Calculated properties

Cs3AgF4(100) surface [Immm], 4.0 Å slab | DFT-r2SCAN | ionization energy: 3.1 eV
Mo3Al8 [C2/m], Ga substituting for Al (site 4 of 4), 1 in 24 | DFT (LDA) (remark: doubtful: it includes the strain energy of another functional's geometry) | substitution energy: 0.2 eV
Zn4SSeTe2 [R3m], Sb replacing Zn (SbZn) (next to 3 S and 1 Te), substituted fraction x = 1/16 | BLYP (remark: doubtful: the moment doesn't fit the electron count, so bands are partly filled on this k-mesh) | net spin moment of the cell: 0.892 μB | largest spin moment on one atom: 0.233 μB
Ca2Pd6Si [R-3m] | PET-OMat-S (machine-learned potential) (remark: doubtful) | volume: 18 Å³/atom